{"compound": "Sc3AuO", "space_group": "I4/mcm", "method": "r2SCAN", "nearest neighbours (Sc–O) [Å]": 2.21, "nearest neighbours (Sc–Au) [Å]": 2.81}
{"compound": "NaHP2O6", "space_group": "C2/c", "method": "r2SCAN", "nearest neighbours (H–O) [Å]": 1.19, "nearest neighbours (P–O) [Å]": 1.46, "nearest neighbours (Na–O) [Å]": 2.20}
{"compound": "Fr6BaF8", "space_group": "Fm-3m", "method": "r2SCAN", "nearest neighbours (Ba–F) [Å]": 2.59, "nearest neighbours (Fr–F) [Å]": 3.07}
{"compound": "Co2RhS4", "space_group": "C2/m", "method": "r2SCAN", "nearest neighbours (Co–S) [Å]": 2.20, "nearest neighbours (Rh–S) [Å]": 2.39}
{"compound": "KPdNpSe3", "space_group": "Cmcm", "method": "r2SCAN+rVV10", "nearest neighbours (Pd–Se) [Å]": 2.52, "nearest neighbours (Np–Se) [Å]": 2.82, "nearest neighbours (K–Se) [Å]": 3.30}
{"compound": "LaInBi2", "space_group": "P4/mmm", "method": "r2SCAN+rVV10", "nearest neighbours (Bi–Bi) [Å]": 3.26, "nearest neighbours (La–In) [Å]": 3.31}
{"compound": "BaSrHfZrO6", "space_group": "F-43m", "method": "r2SCAN", "nearest neighbours (Hf–O) [Å]": 2.07, "nearest neighbours (Zr–O) [Å]": 2.09, "nearest neighbours (Ba–O) [Å]": 2.94, "nearest neighbours (Sr–O) [Å]": 2.94}
{"compound": "LaCeBr5", "space_group": "P2_1/m", "method": "r2SCAN+U", "nearest neighbours (Ce–Br) [Å]": 3.01, "nearest neighbours (La–Br) [Å]": 3.05}
{"compound": "HoNi4Au", "space_group": "F-43m", "method": "r2SCAN", "nearest neighbours (Ni–Ni) [Å]": 2.42, "nearest neighbours (Ho–Ni) [Å]": 2.86, "nearest neighbours (Ni–Au) [Å]": 2.86}
{"compound": "TaW2", "space_group": "Cmcm", "method": "r2SCAN", "nearest neighbours (W–W) [Å]": 2.71, "nearest neighbours (Ta–W) [Å]": 2.77}
{"compound": "Hf2Nb4C3S3", "space_group": "C2/c", "method": "r2SCAN", "nearest neighbours (Nb–C) [Å]": 2.22, "nearest neighbours (Hf–C) [Å]": 2.24, "nearest neighbours (Hf–S) [Å]": 2.62}
{"compound": "C7H24NNaO5S2", "space_group": "P-1", "method": "r2SCAN+rVV10", "nearest neighbours (O–H) [Å]": 0.97, "nearest neighbours (C–H) [Å]": 1.09, "nearest neighbours (C–N) [Å]": 1.34, "nearest neighbours (C–S) [Å]": 1.71, "nearest neighbours (Na–O) [Å]": 2.35}